Simulation summary

| crystal | case | functional | remark | result |
|---|---|---|---|---|
| lanthanum on the aluminum site near the interface of a-Al<sub>2</sub>O<sub>3</sub> on a-InGa<sub>3</sub>Zn<sub>2</sub>O<sub>8</sub> | 0.4 Å from interface 1 in a-InGa<sub>3</sub>Zn<sub>2</sub>O<sub>8</sub>, coordinated by 5 O | TASK | one site in one model; the glass itself may hold the carrier; includes a wider rearrangement of the stack; involves a charge at which the stack's own anions bond to each other; not converged with the cell's size | E<sub>t</sub> − E<sub>v</sub> (+2/0), a-InGa<sub>3</sub>Zn<sub>2</sub>O<sub>8</sub> 0.51 eV |
| oxygen interstitial close to the amorphous HfO<sub>2</sub>/amorphous InGa<sub>3</sub>Zn<sub>2</sub>O<sub>8</sub> interface | d = 0.1 Å into a-HfO<sub>2</sub> (interface 2), coordination 1 In + 2 O for charge +2 and 2 Ga + 1 In + 1 Zn for charge -2 | r²SCAN | one site in one model; the glass itself may hold the carrier; the defect moves or rebonds away from this site; the same calculation in HSE06 missed its lab check | E<sub>t</sub> − E<sub>v</sub> (0/-2), a-InGa<sub>3</sub>Zn<sub>2</sub>O<sub>8</sub> 1.33 eV |